Task: estimate the r2SCAN result for the (001) surface of KAlAs4 [Pnma] (remark: may be polar).
Answer: E_surf 0.60 J/m2